First-principles data

- lanthanum scandium oxide LaSc2O4 [I4_1/amd], point defect In_Sc, substitution level 1/8: hybrid DFT (HSE06) substitution energy E_sub 0.94 eV
- Al2 O7 Si2 (010) [C2/m], film thickness 8.1 Å: r2SCAN+D3(BJ) electron affinity χ 2.61 eV